Computed values

With GGA-PBEsol, we obtain for the (11-20) KGdS2 surface in R-3m, no. 166 (4.0 Å film) a highest spin magnetic moment among all atomic sites of 6.797 Bohr magnetons.